compound & space group & case & functional & remark & result \\
\hline
α-quartz SiO2(0001) with 9.7 geminal silanols per nm², after adding 5.6 HF per nm² & - & one impact of a neutral 50 eV Ar atom, incident along the normal, aimed at a point 0.1 Å from the highest Si atom, on a line that passes 0.63 Å from O 3.1 Å above the top and 0.63 Å from H 2.6 Å above the top, slab at 0 K & r²SCAN molecular dynamics & the total energy wasn't well conserved; one trajectory, not a mean & kinetic energy of the retained atoms at the end of the 246 fs run 14.52 eV; final ΔE_pot (t = 246 fs) 18.03 eV; energy extracted by the damping forces emulating the rest of the solid over the whole 246 fs run 10.44 eV \\
Ni interstitial in a-SiBCN with 8% H & - & charge +2, Fermi level at mid-gap, mean over cells' lowest sites & DD-PBE0 on r²SCAN geometries & not checked against measurements; the glass is a bond-switching model; the guest binds to a flaw of the glass in some cells; an electronic state is unsure; the glass settled further in some cells; this method may prefer other sites & solution energy relative to a free Ni atom -2.97 eV \\
Ru(0001) surface carrying 11.9 adsorbed iodine atoms per nm², with no termination before adsorption & - & reaction HI(g) → I(surface) + 1/2 H2(g), 0.76 nm² cell & RPBE//r²SCAN+rVV10 & r2SCAN+rVV10 missed its lab check; a rebuilt layer, which a real surface needn't reach & mean ΔE_rxn from zero up to this coverage -0.47 eV \\
interstitial N in the subsurface of Sc-terminated ScSi(010) & - & axes c < a < b, 1.7 N atoms/nm², most stable site 2.15 to 4.3 Å deep & rev-vdW-DF2 & this method missed its lab check on pure metals; run without spin, though it may be magnetic & N absorption energy E_abs referenced to gas-phase NH3 − 3/2 H2 (negative values are exothermic) -0.29 eV \\
Co(CH2CHCH)(CO)3(a) → Co(CO)3(a) + CH2CHCH(a), CoSi2(110), Co/Si termination & - & - & harmonic transition-state theory on r²SCAN+rVV10//rev-vdW-DF2 & the same calculation in rev-vdW-DF2 missed its lab check on barriers; further bonds break past the saddle & log10 k_fwd (s⁻¹) at 200 °C 9.4; log10 k_fwd (s⁻¹) at 300 °C 10.1; log10 k_fwd (s⁻¹) at 400 °C 10.6; log10 of the reverse rate constant in s⁻¹ at 300 °C, per site at unit coverages -1.9 \\
SiH2Cl adsorbed on Ni-terminated δ-Ni2Si(100) (axes b < a < c) precovered with 22.9 Ni per nm² & - & 1.05 nm² cell & optB88-vdW//rev-vdW-DF2 & the same calculation in rev-vdW-DF2 missed its lab check on clean surfaces & reaction energy to form it from the gases SiH4, HCl and H2 -3.09 eV; change in adsorption energy relative to the clean surface (positive = weaker binding) -0.58 eV \\
magnesium interstitial in amorphous Y2O3 & - & Fermi level at mid-gap & r²SCAN+rVV10 on r²SCAN geometries & not checked against measurements; a learned potential made the glass & charge state with the lowest formation energy 2 e \\
interstitial O near the interface of SiO2 on the polar faces of GaN & - & 0.2 Å into the GaN from interface 1, the Ga face, (0001), of GaN against SiO2, bonded to 2 Ga + 1 N at charge +2, bonded to 3 Ga at charge -2, Fermi level at the VBM of GaN, against O2 molecules & HISS & one site in one model; not checked against measurements & defect formation energy in charge state +2 -0.81 eV; defect formation energy in charge state +1 -0.98 eV; defect formation energy in charge state 0 0.00 eV; defect formation energy in charge state -1 3.04 eV; defect formation energy in charge state -2 5.57 eV \\
reaction Sc(acac)3* → Sc(acac)2* + acac* on Al/Sc-terminated Al3Sc(111) precovered with 3.4 C2H5 per nm² & - & 2.03 nm² cell, acac: acetylacetonate & rev-vdW-DF2 & this method missed its lab check on clean surfaces' barriers; DFT didn't follow the whole path & energy of the activated complex relative to the reactant in the gas phase -0.58 eV; ΔΔE_TS (covered − clean, each vs. gas phase) 1.79 eV \\
CH2OH adsorbed on Ir(111) precovered with 2.5 Me-amd per nm² & - & 1.61 nm² cell, Me-amd: N,N'-dimethylacetamidinate & rev-vdW-DF2 & this method missed its lab check on clean surfaces & reaction energy to form it from the gases CH4, H2O and H2 0.91 eV \\
Si(100)-(2×1), with one NH2 and one H on each dimer, and every NH2 on the same side of the row & - & C atom (bonded to 3 H and C; one of 3 alike) of intact adsorbed GaEt3, coverage 0.85 per nm² & PBEsol ΔSCF on r²SCAN+rVV10 geometries & not checked against measurements & BE(C 1s) − BE(C 1s of C bonded to 3 H and C in gaseous GaEt3) -1.87 eV \\
elementary step CHC* → C2* + H* on RuSi(110) (CsCl structure, Ru/Si termination) precovered with 14.4 Si nm⁻² & - & 0.97 nm² cell & harmonic transition-state theory on optB88-vdW//rev-vdW-DF2 & the same calculation in rev-vdW-DF2 missed its lab check on clean surfaces' barriers; the surface itself rearranges; the barrier may be too high, as the path starts above the reactants' lowest state & log10 of the reverse rate constant in s⁻¹ at 300 °C, per site at unit coverages 2.3 \\
Al/V co-substituted anatase TiO2 with 1 Al and 1 V on the Ti sublattice per 16 f.u. & - & lowest arrangement found, stress-free, space group Pm, the ideal anatase cell's axes a ≤ b, single domain at 0 K and fixed strain & DFT-LDA & the same calculation in r2SCAN+rVV10 missed its lab check; the cell is polar, so this may be a frozen ferroelectric's response & εr along a between E = −1 and +1 MV/cm 52.2; dielectric polarisation induced along a by a 1 MV cm⁻¹ field 4.53 μC/cm²; stored energy density at 1 MV/cm along a 2.25 J/cm³ \\
ZnSe (zinc(II) selenide) & - & P at the Zn position (P_Zn), charge +1, no free-carrier scattering, 1e20 defects/cm³ & PBEsol (partly with r²SCAN force constants) + T-matrix and Boltzmann transport & the same calculation in r2SCAN missed its lab check on dopants that give free carriers; the defect's scattering is probably a little low; from a small supercell, whose images affect the defect strongly & avg. phonon-defect relaxation rate 1/τ_def (f = 0.5 THz) 1.3 ns⁻¹; avg. phonon-defect relaxation rate 1/τ_def (f = 1 THz) 90 ns⁻¹; avg. phonon-defect relaxation rate 1/τ_def (f = 1.5 THz) 110 ns⁻¹; avg. phonon-defect relaxation rate 1/τ_def (f = 2 THz) 44 ns⁻¹; avg. phonon-defect relaxation rate 1/τ_def (f = 3 THz) 20 ns⁻¹ \\
the reaction MoOCl4* → MoOCl3* + Cl* on Mo(321) precovered with 5.4 Al per nm² & - & 1.11 nm² cell & harmonic transition-state theory on optB88-vdW//rev-vdW-DF2 & the same calculation in rev-vdW-DF2 missed its lab check on clean surfaces' barriers; an adsorbed state may be short-lived; it may split as it lands; may be too fast, as any rise to the separated fragments isn't counted & log10 k_fwd (s⁻¹) at 200 °C 12.4; log10 k_fwd (s⁻¹) at 300 °C 12.5; log10 k_fwd (s⁻¹) at 400 °C 12.5 \\
Ga7AlAs8 & F-43m & Nb at the Al position (Nb_Al), an ordered alloy, in the growth that favours it most, with chemical potentials relative to the elements of -1.35 eV for Nb and -1.01 eV for Al & r²SCAN with HSE06 band edges & the defect may not keep this charge in a larger cell; not checked against measurements & defect formation energy at the valence band maximum (q = -1) 4.23 eV \\
non-crystalline HfO2 carrying 6.7 OH per nm² of surface & - & surface O atom (bonded to 2 Hf; 1.0 Å below the adsorbate-free surface's top heavy atom) beside the adsorbed product of the step O-H* + O-Hf(NEtMe)3* → (O)2Hf(NEtMe)2* + HNEtMe (earlier: Hf(NEtMe)4 binds at O-H and loses NEtMe as HNEtMe), coverage 0.84 per nm² & HSE06 ΔSCF on r²SCAN+rVV10 geometries & its lab check passed, but had no case like this; one small patch, and a learned potential made the glass; the product may have lower forms & EB(O 1s) (adsorbate-free surface E_vac = 0, calibrated to one experimental line) 533.82 eV; O 1s BE shift from the substrate signal -0.53 eV \\
HfO2:Gd (Pca2₁, 6.25% cation-site substitution, 1.56% of O sites vacant for charge balance) & - & clamped to the polar phase's (111) plane at +1% biaxial strain, in its own lowest orientation, one quasi-random Hf30Gd2O63 cell & DFT-LDA & not checked against measurements & min(apc, bpc, cpc) 5.017 Å; length of the middle pseudocubic axis 5.049 Å; long-axis lattice parameter of the pseudocubic cell 5.216 Å \\
vapor-phase ligand redistribution ZrCl4 + Al(N(CH3)2)3 → Zr(N(CH3)2)Cl3 + Al(N(CH3)2)2Cl & - & - & collision theory for hard spheres 5 Å across & not checked against measurements; no saddle was found, and the real rate may be far lower; the pair may be trapped as a complex & upper bound on log10 k_HPL at 100 °C (k in cm³/molecule/s) -9.6; upper bound on log10 k_HPL at 200 °C (k in cm³/molecule/s) -9.6; upper bound on log10 k_HPL at 300 °C (k in cm³/molecule/s) -9.6; upper bound on log10 k_HPL at 400 °C (k in cm³/molecule/s) -9.5 \\
GaN (gallium(III) nitride) & - & Mn at the Ga position adjacent to P at the N position (Mn_Ga–P_N), in its lowest form at each charge & HSE & not checked against measurements & algebraically smallest eigenvalue of Pij, the elastic dipole tensor, in the +2 charge state with EF at the valence-band edge (positive if the crystal expands) 11.4 eV; middle principal elastic dipole moment at charge +2, Fermi level at VBM (sign convention: positive expands the crystal) 18.1 eV; largest principal value of the elastic dipole tensor in charge state +2 with the Fermi level at the VBM (positive for lattice expansion) 18.1 eV \\
the transition state for diffusion of F into the stepped Rh(211) surface & - & 1.4 F atoms/nm², between its most stable site up to 2.15 Å deep and that 2.15 to 4.3 Å deep & rev-vdW-DF2 & the saddle leads to a state with a displaced host atom & maximum host-atom displacement Δr_max 0.89 Å; energy penalty for host lattice deformation 3.25 eV \\
beta-gallia & - & C at the O position adjacent to a missing O atom (C_O–v_O), on the O site with 4 Ga neighbours at a mean 2.01 Å and the O site with 3 Ga neighbours at a mean 1.87 Å, net spin 1 μB at charge -1 and 0 μB at charge -2, in a metastable form at charge -1 & r²SCAN & one charge is never the lowest (negative U); the carrier changes its orbital on the way; the host also self-traps holes; from an extrapolated curve; such barriers missed their lab check, and real ones can be far lower & classical hole trapping barrier from configuration-coordinate potential energy curves, defect charge -2 before capture 0.53 eV \\
amorphous In-Ga-Zn oxide (In:Ga:Zn = 1:1:2) & - & O atom (bonded to 2 In, 1 Ga and 1 Zn; 3.20 Å from the defect) at an O vacancy with one H 4.3 Å away (charge -1; as H on metal; the missing O was bonded to 2 In and 2 Zn; the metals nearest to the vacant site are In at 1.7 Å, Zn at 1.9 Å, Zn at 2.0 Å, Zn at 2.6 Å and Zn at 3.3 Å) & LAK on r²SCAN geometries & such values missed their lab check; a learned potential made the glass; it may ionize in a larger cell; metals trap two of the electrons, and in HSE06 such forms are almost never as stable as charge +1; includes a lasting rearrangement of the glass & ¹⁷O quadrupole coupling constant (C_Q) 2.09 MHz \\
a-InZnO (In:Zn = 2:1) & - & O atom (neighbours Zn at 1.96 Å (which has 5 O), In at 2.12 Å (6 O), In at 2.17 Å (6 O), In at 2.42 Å (6 O)), defect-free, quenched sample 8, 1 eV broadening, energy scale calibrated to ZnO's measured peak & r²SCAN with a full core hole & not checked against measurements; a learned potential made the glass & O K-edge absorption cross section at the 1st of 4 peaks 0.95 Mb; σ_peak (O K-edge, 2nd of 4 peaks) 0.56 Mb; O K-edge NEXAFS cross section at the 3rd of 4 maxima 0.91 Mb; photoabsorption cross-section σ at O K-edge peak 4 of 4 0.42 Mb \\